Computed values

DD-PBE0 on HSE06 geometries predicts that a vanadium atom occupying a Si lattice site next to H in an interstitial position in 4H-carborundum (4H polytype, charge +1, spin 1/2, on the quasi-cubic site of Si, about C1 symmetry, nucleus: V with 1 H at 1.85 Å, 4 C at 1.89 to 2.19 Å and 3 Si at 2.55 to 2.62 Å, part of the defect and with the most spin) has a spin-up minus spin-down electron count in the atom's Voronoi cell of 0.899 electrons.
TASK predicts that a near-interface V_Ga-H defect in an Al2O3/GaN(0001) stack (3.4 Å into the GaN from interface 1, the Ga face, (0001), of GaN against Al2O3) (remark: one site in one model; a metastable level in HSE06; the same calculation in HSE06 missed its lab check) has a thermodynamic charge transition level ε(+1/0) referenced to the GaN valence band maximum of 0.00 eV and a thermodynamic charge transition level ε(0/-1) referenced to the GaN valence band maximum of 0.82 eV.
HSE06 gives Hf0.75Zr0.25O2 (Pca2₁) doped with Si at 3.12% of the cation sublattice (relaxed lattice parameters and positions (zero stress), one Hf23Zr8SiO64 SQS, no configurational averaging) (remark: not checked against measurements) a lattice parameter a of 5.273 angstrom, a b of 5.025 angstrom and a cell length c of 5.055 angstrom.
harmonic transition-state theory on RPBE//rev-vdW-DF2 gives CH3CC* → CH2CC* + H* on the Al-terminated D0₂₃ ZrAl3(110) surface a log10(k_1/s⁻¹), forward step, T = 200 °C of 2.1, a log10(k_1/s⁻¹), forward step, T = 300 °C of 4.0, a log10(k_1/s⁻¹), forward step, T = 400 °C of 5.2 and a lg(k_rev/s⁻¹) at 300 °C, site-normalised, unit coverages of 4.0.
finite-field PBEsol predicts that those unreacted O-H bonds that were held in place (3 per cell) around the step O-H* + HfBr4 → O-HfBr3* + HBr on hydroxylated monoclinic HfO2(-111) slab carrying 2.3 bridging and 2.3 terminal OH groups per square nanometer (supercell cross-section 1.3 nm²) (remark: not checked against measurements; each bond is taken as a local mode) has a total IR absorption intensity of these bonds' stretches in the step's initial state (E-field along the surface normal) of 62 km/mol.
rev-vdW-DF2 gives Si2H6(ad) → SiH3SiH2(ad) + H(ad) on Co/Si-terminated CoSi(100) precovered with 8.5 × 10¹⁴ Cl atoms/cm² (cell cross-section 1.17 nm^2) (remark: not checked against measurements; the surface itself rearranges; it may split as it lands; the layer rearranges into a higher form than its reference, and a lower one may exist) a surface reaction energy ΔE, each adsorbate in its own cell of 0.56 eV.
rev-vdW-DF2 gives the band of the bend of CH bonded to two C and Co (the 2nd highest in wavenumber of 6 such; one mode per cell) at the reacting site after the step CoCp(CO)2 → Co(C5H5)(CO)* + CO* on bare Rh(111) surface (supercell cross-section 1.0 nm²) (remark: such values missed their lab check in r2SCAN+rVV10; the product may have lower forms) a harmonic vibrational wavenumber ν̃ of 1238 cm⁻¹.
r2SCAN predicts that Sn on In's site next to a vacancy of In in bixbyite In2O3 [Ia-3] (on the In site with 6 O neighbours at a mean 2.18 Å and the In site with 6 O neighbours at a mean 2.19 Å, net spin 2 μB at charge +2 and 1 μB at charge +1) (remark: one charge would lose its carrier to a band; such energies were too low in their lab check) has a classical (Franck-Condon) emission energy for radiative electron capture at charge +2 of 1.11 eV.
HSE06 on r2SCAN geometries gives an O atom (bonded to 1 In, 1 Ga and 2 Zn; 2.87 Å from the defect) at an O vacancy (charge 0; the missing O was bonded to 2 In and 2 Ga; nearest metals In at 1.9 Å, Ga at 2.1 Å, Ga at 2.2 Å, In at 2.4 Å and Zn at 2.9 Å) in a-In–Ga–Zn–O with cation ratio In:Ga:Zn = 2:1:2 (remark: such values missed their lab check; a learned potential made the glass; it may ionize in a larger cell; the sign means little, as η is near 1) a ¹⁷O quadrupolar coupling constant C_Q of -3.63 MHz.
PBEsol predicts that GaN, layered hexagonal, buckling suppressed by constraint, Gd dopant on 33.3% of cation sites (film constrained in plane to the (0001) net of the wurtzite phase, equibiaxial strain -1%, alloy modeled by one Ga32Gd16N48 SQS) (remark: not checked against measurements) has an energy above the wurtzite film of 365.3 meV per formula unit.
r2SCAN gives an O atom (bonded to 3 Zn at 1.86 to 1.91 Å) in Ga-Zn-O in the amorphous phase (Ga:Zn at. ratio 1:2) (quenched sample no. 5, free of defects) (remark: such values missed their lab check; a learned potential made the glass) a ¹⁷O quadrupolar coupling constant C_Q of 4.62 MHz and an EFG tensor asymmetry of 0.32.
TASK gives interstitial O near the interface of amorphous ZrO2 on amorphous Al2O3 (5.5 Å into the amorphous Al2O3 from interface 1, bonded to 2 Al + 1 O at charge 0, bonded to 4 Al at charge -2) (remark: one site in one model; a metastable level in HSE06; includes a wider rearrangement of the stack; the same calculation in HSE06 missed its lab check) a thermodynamic charge-state transition energy (-1/-2) measured from the valence band top of amorphous ZrO2 of 1.22 eV.
DD-r2SCAN predicts that the Cl-F pair (Cl_O–F_i) in monoclinic zirconium(IV) oxide (energetically preferred configuration in each charge state) (remark: the supercell may bias an open shell's anisotropy; not checked against measurements) has a ∂E^f/∂ε_biax, (001) plane, tensile ε > 0, q = -1, E_F = VBM of -160 meV/% and a strain derivative of the defect formation energy under uniaxial tension along [100], charge state -1, Fermi level at the VBM of -61 meV/%.
harmonic transition-state theory on RPBE//rev-vdW-DF2 predicts that SiH4* dissociation into SiH3* and H* on Si-terminated CoSi2(111) with 5.4 preadsorbed Co atoms per nm² (cell cross-section 1.12 nm^2) (remark: an adsorbed state may be short-lived; it may split as it lands; no saddle was found on the path) has a log10(k_1/s⁻¹), forward step, T = 200 °C of 12.3, a log10(k_1/s⁻¹), forward step, T = 300 °C of 12.5 and a log10(k_1/s⁻¹), forward step, T = 400 °C of 12.7.
r2SCAN ΔSCF on r2SCAN+rVV10 geometries predicts that a C atom (bonded to 3 H and C) of intact adsorbed EtSH on clean In0.5Ga0.5As(110) (adsorption density 0.69 nm⁻²) (remark: its lab check passed, but had no case like this; the alloy is an ordered stand-in) has a C 1s BE (vs. E_vac of the adsorbate-free surface, one-point calibration to experiment) of 290.21 eV.
r2SCAN gives interstitial oxygen in amorphous InGaZnO4 quenched at 270 K/ps (at a site where it rests at charge 0 as a peroxide ion, with O bonded to Zn at 2.01 Å, Zn at 2.05 Å, In at 2.34 Å, and O bonded to Zn at 2.06 Å, Ga at 2.14 Å, Fermi level at the conduction band minimum, against ½O2) (remark: a learned potential made the glass; not checked against measurements, and a related check on crystals missed; a single hole may be bound too weakly; one site in one model; a lower form of another sort isn't counted) an energy of formation for charge state -1 of 0.28 eV.
RPBE on r2SCAN geometries gives an Ag atom occupying an Al lattice site (AgAl) in Al3Ru2 [#139] (lowest of the nonequivalent sites, elemental-reference or zero-vacancy-energy bounds for the rich limits, equilibrium with other compounds disregarded) (remark: not checked against measurements) an Ag impurity formation energy in the Ru-rich limit, referenced to bulk Ag of 1.42 eV and an Ag impurity formation energy in the Al-rich limit, referenced to bulk Ag of 2.54 eV.
LAK on r2SCAN geometries predicts that a Ga atom (bonded to 4 O; 3.01 Å from the defect) at interstitial H (charge +1; as a hydroxyl; nearest metals Ga at 2.4 Å, Ga at 2.4 Å, Ga at 2.8 Å, Ga at 3.0 Å and Ga at 3.3 Å) in Ga2O3 (amorphous) (remark: such values missed their lab check; a learned potential made the glass) has a ⁷¹Ga quadrupolar coupling constant C_Q of 32.9 MHz.
PBEsol predicts that the band of the Si-B stretch of BH bonded to B and Si (mixed with the motion of the slab's own bonds; one mode per cell) at the reacting site after the step Si-H* + B2H6 → Si-B2H5* + H2 on Si(100)-(2×1), with one H on each dimer atom (1.2 nm² cell) (remark: not checked against measurements; the product may have lower forms) has an IR intensity per cell with the field normal to the surface of 1.3 km/mol.
harmonic transition-state theory on optB88-vdW//rev-vdW-DF2 predicts that the reaction Cu(hfac)(cod)* → Cu(cyclo[CCH2CH2CHCHCH2CH2CH])(hfac)* + H* on Al-terminated θ-CuAl2(001) precovered with 21.9 Cu per nm² (1.83 nm² cell, cod: 1,5-cyclooctadiene, hfac: hexafluoroacetylacetonate) (remark: the same calculation in rev-vdW-DF2 missed its lab check on clean surfaces' barriers; the surface itself rearranges; the layer rearranges into a lower form than its reference; an adsorbed state may be short-lived; it may split as it lands; counts from the reactant's rearranged layer; the layer is metastable; may be too fast, as any rise to the separated fragments isn't counted) has a log10(k_1/s⁻¹), forward step, T = 200 °C of 3.4, a log10(k_1/s⁻¹), forward step, T = 300 °C of 5.0 and a log10(k_1/s⁻¹), forward step, T = 400 °C of 6.1.
r2SCAN + defect scattering theory gives interstitial C next to a vacancy of Al in HfAl [Cmcm] (in a hole beside the vacant site) (remark: not checked against measurements) an orientationally averaged specific residual resistivity (dilute limit) of 31.7 μΩ cm per at.%, a specific residual resistivity along the a axis (dilute limit) of 13.8 μΩ cm per at.%, a dρ_0,b/dc (c → 0) of 43.2 μΩ cm per at.% and a specific residual resistivity along the c axis (dilute limit) of 38.0 μΩ cm per at.%.
r2SCAN gives an O atom (bonded to 3 In and 1 Ga; to 2 In and 1 Ga without the defect; 2.78 Å from the defect) at an O vacancy holding one H (charge -1; as H on metal; the missing O was bonded to 2 In, 1 Ga and 1 Zn; nearest metals Ga at 1.6 Å, In at 2.1 Å, In at 2.2 Å, Zn at 2.9 Å and Zn at 3.0 Å) in a-In–Ga–Zn–O with cation ratio In:Ga:Zn = 3:2:1 (remark: such values missed their lab check; a learned potential made the glass; it may ionize in a larger cell; metals trap two of the electrons, and in HSE06 such forms are almost never as stable as charge +1; the sign means little, as η is near 1) a ¹⁷O quadrupolar coupling constant C_Q of -1.86 MHz and an EFG tensor asymmetry of 0.91.
HSE06 on r2SCAN geometries predicts that an O atom (bonded to 2 In and 1 Ga; 3.00 Å from the defect) at an O vacancy (charge 0; the missing O was bonded to 1 In and 2 Ga; nearest metals Ga at 1.2 Å, In at 2.2 Å, Ga at 2.6 Å, Ga at 2.8 Å and Ga at 3.5 Å) in In-Ga-O in the amorphous phase (In:Ga at. ratio 1:2) (remark: such values missed their lab check; a learned potential made the glass) has a ¹⁷O quadrupolar coupling constant C_Q of 4.60 MHz.
r2SCAN+rVV10 gives rock salt-type AlN:Be,Si (16.7% Be, 16.7% Si, relative to all cations) (relaxed lattice parameters and positions (zero stress), one Al32Be8Si8N48 SQS, no configurational averaging) an ECN of N of 5.5 and an average length of bonds to N of 1.961 angstrom.
CCSD(T)//ωB97X-D3(BJ) gives electron-impact ion-pair formation from gas-phase Co(SiCl3)(CO) producing Co(SiCl3)⁻ and CO⁺ (remark: not checked against measurements; a ground state's spin is unsure) a thermochemical threshold E_th(0 K) of 13.92 eV.
ωB97X-D3(BJ) predicts that the gas-phase oxygen transfer NbHCp2 + N2O → NbH(O)Cp2 + N2 has a Nb-O distance (new bond, first product) of 1.72 angstrom, a Mayer bond order between the newly bonded Nb and O atoms in the first product of 2.11 and a q_Nb (Hirshfeld, product 1) of 0.64 e.
rev-vdW-DF2 predicts that the CH3CH2CH3* → CH3CH2CH2* + H* step on ZrSi2(021) with Si termination and axes c < a < b (remark: not checked against measurements) has a surface reaction energy ΔE, each adsorbate in its own cell of -0.76 eV.
RPBE predicts that O diffusion along the (10-12)[1-210] symmetric tilt grain boundary in hcp Ti (remark: the same calculation in r2SCAN missed its lab check; not relaxed in its magnetic state) has a barrier to interstitial diffusion of O along [1-210] of 1.27 eV and a barrier to interstitial diffusion of O along [10-1-1] of 1.53 eV.
r2SCAN+rVV10//rev-vdW-DF2 gives the reaction AlI3* → AlI2* + I* on Al-terminated Al3Ti(110) precovered with 3.6 CH3CH(CH3)O per nm² (1.4 nm² cell) (remark: the same calculation in rev-vdW-DF2 missed its lab check on clean surfaces' barriers; the layer rearranges into a higher form than its reference, and a lower one may exist; an adsorbed state may be short-lived; it may split as it lands; the saddle has no imaginary mode on a rigid slab; the top lies below the separated reactants or products) a barrier height from the adsorbed reactant to the transition state of -0.03 eV.
ωB97M-V/SMD//B3LYP-D4 gives the aqueous cleavage of the Si-Si bond of Si(OH)3-SiH(SiH3)2 (a cluster model of silicon) by HF (3 further explicit waters, etchant at 1 mol/L, associative path) (remark: this method missed its lab check) an electronic energy of the exit-channel complex relative to the separated-reactant asymptote of -157.4 kJ/mol.
r2SCAN+rVV10 predicts that the ligand transfer F* + TiCl4 → Cl* + TiFCl3, which hands Cl to a top Mg atom (originally bonded to 5 F) on MgF2(110) (1.58 nm^2 surface supercell) (remark: this method missed its lab check on barriers; no saddle was found; the ligand ends on another atom) has an E(TS) − E(adsorbed state) of 1.61 eV.
r2SCAN+rVV10 gives a freestanding (100)-oriented rutile TiO2 (P42/mnm) film 6 cation layers thick ((2×2) surface cell of 54 Å², 5 HF adsorbed per side) (remark: not checked against measurements) a surface energy per unit area (mean of both faces, relative to the crystal and free HF at 0 K) of -0.9 J/m^2 and an E_ads per HF on the clean slab (negative if exothermic) of -1.375 eV.